(2×2)-O_hcp/Ru(0001) at θ_O = 0.25, Ru atom (bonded to 7 C, and to 3 Ru of the surface) of intact adsorbed tricarbonyl(2,3-dimethylbutadiene)ruthenium, coverage = 0.99/nm2 by RPBE ΔSCF on r2SCAN+rVV10 geometries (remark: its lab check passed, but had no case like this; at best metastable, as a reacted form is lower; less sure for a transition metal in a compound) -> Ru 3d5/2 core-electron binding energy (CEBE) from E_F on a scale anchored to one measured line 280.70 eV, Ru 3d5/2 relative binding energy (substrate line set to zero) 0.70 eV
bare, unpassivated (110) RuAl, surface Ru atom (bonded to H, 6 Al and 4 Ru, and to C and Ga of the adsorbate; 0.2 Å above the adsorbate-free surface's top heavy atom) beside intact adsorbed GaEt3, coverage = 1.00/nm2 by PBEsol ΔSCF on r2SCAN+rVV10 geometries (remark: its lab check passed, but had no case like this; partly dissociated, with a bond stretched by over 18%; its calibration, in a metal, may not carry over; at best metastable, as a reacted form is lower) -> Ru 3d5/2 core-electron binding energy (CEBE) from E_F on a scale anchored to one measured line 278.81 eV